HSE06+D3(BJ) run on Si-backed O dangling bond with its O replaced by Cl, near the amorphous-SiO₂/monolayer-MoS₂ interface, 0.5 Å into the a-SiO₂ from interface 1 (remark: one site in one model; not checked against measurements) finished: passivation reaction energy (negative if exothermic) exchanging atoms with Cl2 molecules and O2 molecules (Fermi level at mid-gap of monolayer MoS2) = -0.87 eV